crystal; case; method; remark; ¹⁷O quadrupolar coupling constant C_Q [MHz]
InGaZnO4 in the amorphous phase; "O atom (bonded to 1 In and 2 Ga; 2.62 Å from the defect) at an O vacancy holding two H (charge 0; as two H on metals; the missing O was bonded to 2 In, 1 Ga and 1 Zn; nearest metals In at 2.1 Å, Zn at 2.2 Å, Ga at 2.3 Å, In at 2.6 Å and Zn at 3.0 Å)"; LAK on r2SCAN geometries; "such values missed their lab check; a learned potential made the glass"; 6.08